ordered LaP₀.₂As₀.₈ (No. 71), (010) facet, 9.1 Å thick layer | r2SCAN+D3(BJ)-ATM | ionization potential 3.77 eV
In₃P₂Sb (No. 36) | HSE06 hybrid DFT | lattice constant a 4.312 Å | lattice constant b 22.46 Å | lattice constant c 7.072 Å | density 5.122 g/cm³ | mean distance to the nearest neighbour 2.598 Å | shortest distance between two atoms 2.558 Å
VPt4S3Se7 (Cm) | PBEsol+DMFT | largest lasting moment of a d shell in the paramagnet 1.670 μB | largest instantaneous moment of a d shell 2.263 μB
Ta₂VSi₂ (No. 127) | HSE06 hybrid DFT (remark: doubtful: it includes the strain energy of another functional's geometry) | formation energy -0.66 eV/atom